The initial uptake of MoO2Cl2 with no inhibitor on (2×1)-reconstructed Si(100) with each dimer atom capped by a single Cl compared with amorphous HfO$_{2}$ bearing 6.7 OH/nm² (precursor at 10 Pa) was studied in transition-state theory on HSE06-D3(BJ)//r²SCAN+rVV10 (no better than guessing on published processes) (remark: r2SCAN+rVV10 missed its lab check on sticking probabilities; first steps on ideal surfaces, not a film's selectivity; one patch of a glass that a learned potential made; the limits are for a further step that takes 1 s or no time; this approach missed its lab check on selectivity), where its lower limit of log10 of the uptake rate on Cl-terminated Si over that on HfO2 (250 °C) equals -13.7, its lower limit of log10 of the uptake rate on Cl-terminated Si over that on HfO2 (400 °C) equals -14.6, its lower limit of log10 of the uptake rate on Cl-terminated Si over that on HfO2 (550 °C) equals -15.2, its upper limit of log10 of the uptake rate on Cl-terminated Si over that on HfO2 (250 °C) equals -7.4, its upper limit of log10 of the uptake rate on Cl-terminated Si over that on HfO2 (400 °C) equals -6.9 and its upper limit of log10 of the uptake rate on Cl-terminated Si over that on HfO2 (550 °C) equals -6.5.